Simulation summary

* AlFeNb (No. 38), (120) slab: r2SCAN surface formation energy 2.35 J/m^2
* Mo3W5 (No. 123), (110) slab: r2SCAN surface formation energy 3.36 J/m^2
* Ag16CdB15Se32 (I-4), (110) surface: r2SCAN surface formation energy 0.18 J/m^2
* C6N4 (P21/c), (010) surface: r²SCAN+rVV10 surface formation energy 0.18 J/m^2
* AlSbI6 (No. 12), (110) slab: r²SCAN+rVV10 surface formation energy 0.11 J/m^2
* Sn2GaNb5 (No. 140), (111) slab: r2SCAN surface formation energy 2.00 J/m^2
* Re4As6Se3 (R3m), (11-23) surface: r²SCAN+rVV10 surface formation energy 1.26 J/m^2
* Fe2Bi5O12 (No. 12), (010) slab: r2SCAN surface formation energy 0.34 J/m^2
* Zn3MgO4 (No. 31), (010) slab: r2SCAN surface formation energy 1.14 J/m^2
* FeSbS (P21/c), (100) surface, no spin: r2SCAN surface formation energy 1.08 J/m^2
* Ca32ZrTi7N32 (P1), (1-10) surface: r2SCAN surface formation energy 1.10 J/m^2
* Al3Hf5N (No. 193), (10-12) slab: r2SCAN surface formation energy 2.10 J/m^2
* LaPd2Ge (Pnma), (211) surface: r2SCAN (remark: perhaps lowered by a distortion) surface formation energy 1.04 J/m^2
* Co3Zr7 (No. 186), (10-12) slab, spin-restricted: r2SCAN surface formation energy 1.85 J/m^2
* Cu4KS3 (No. 123), (103) slab: r2SCAN (remark: perhaps lowered by a distortion) surface formation energy 0.32 J/m^2
* ZrSc3O6 (No. 11), (30-1) slab: r²SCAN+rVV10 surface formation energy 1.50 J/m^2
* Pt3Ge2 (Cmcm), (111) surface: PBEsol surface formation energy 1.31 J/m^2
* cubic HfO2 (Fm-3m), (111) surface: r2SCAN surface formation energy 1.10 J/m^2
* Zr2ScSi2 (No. 127), (111) slab: r2SCAN surface formation energy 1.91 J/m^2
* MgCo7Si16 (Fm-3m), (111) surface, no spin: r2SCAN surface formation energy 1.19 J/m^2
* BiTa3Nb8O28F4 (Cmmm), (001) surface: r2SCAN (remark: may be polar) surface formation energy 1.01 J/m^2
* MgSr2TeO6 (No. 12), (110) slab: r²SCAN+rVV10 surface formation energy 1.56 J/m^2
* Zn8Ni4Sr (No. 139), (310) slab, spin-restricted: r2SCAN surface formation energy 1.26 J/m^2
* Cd2Ti4O (No. 12), (20-3) slab: r2SCAN surface formation energy 1.47 J/m^2